KH2PO3S (Cm), +3% biaxial strain in the (001) plane by vdW-DF => energy relative to the unstrained cell 4.657 meV/atom, mean in-plane stress, positive in tension 1.573 GPa
stannite-type CZTS, [110] axis strained uniaxially by +2.25% by r2SCAN meta-GGA => energy relative to the unstrained cell 2.728 meV/atom, uniaxial stress, positive in tension 2.016 GPa
silver gallium sulfide (AgGaS<sub>2</sub>) (P3m1), [11-20] axis strained uniaxially by -1.5% by r2SCAN meta-GGA => calculated band gap 1.2 eV; vs observed: unstrained AgGaS2 (I-42d): band gap = 2.56 eV
Ni7CuN2 (P4/mmm), on the lattice of Mn7CuN2 by MVS => density of states within about 0.2 eV of the Fermi level 1.523 states/eV per atom, spin polarisation near the Fermi level -75.73 %, largest spin moment on one atom 0.856 μB
TaMnAl<sub>2</sub> (P4/mmm), lattice parameters set to VMnAl<sub>2</sub> values by r2SCAN meta-GGA (remark: doubtful) => elastic constant C33 227.9 GPa, elastic constant C44 146.2 GPa, Poisson's ratio (Hill average) 0.277, longitudinal speed of sound in a polycrystal 6.012 km/s, transverse speed of sound in a polycrystal 3.339 km/s, elastic Debye temperature 459.9 K
Li6Sr4TaNbN8 (C2) by r2SCAN meta-GGA => hole mass (harmonic mean over directions) 1.837 m_e
VZrCN (P4mm) by r2SCAN meta-GGA => calculated band gap 0.0 eV
MnAg2 (C2/m), +1.5% biaxial strain in the (010) plane, other dimensions held by DFT (PBEsol) => net moment 0.0 μB/atom